Formula	Space group	Functional	Remark	Mixing enthalpy with respect to R3m In₃AlAs₄ and R3m In₃GaAs₄ [meV per atom]
In9Al2GaAs12	Cm	HSE06+D3(BJ)	doubtful: it includes the strain energy of another functional's geometry	0.499